monoclinic WHf3S4Se4 (Cm, #8) (Cm ordering, 50% unlike pairs) was studied in PBEsol (remark: doubtful: a label or description may not fit the structure that was computed), where its DOS near EF (about ±0.4 eV) equals 0.367 states/eV per atom and its total-energy difference E − E(ordered R3m) equals 0.491 meV/atom.

Within r²SCAN+D3(BJ), tetragonal CO2 (P4_2/mnm, #136) (at a pressure of 2 GPa) is found to have an onset of the high-absorption region (α ≥ 10/μm) of 8.305 eV, an optical reflectance for 589 nm light of 5.528 %, a n(589 nm) of 1.615, an extinction coefficient at 589 nm of 0.000, a n(193 nm) of 1.864 and an extinction coefficient at 193 nm of 0.000. When CO2 (cubic) at ambient pressure is measured, the refractive index is 1.4 (at 589 nm, solid CO2).

CaMnRuGe2 (I-4m2) (spins up-up-down) was studied in WC, where its magnetization M equals 0.2 Bohr magnetons per atom.

Within RPA@PBEsol, trigonal CoAu2SnIn (P3m1, #156) (FM state) (remark: doubtful: it includes the strain energy of another functional's geometry) is found to have a heat of formation of 0.0 eV atom⁻¹.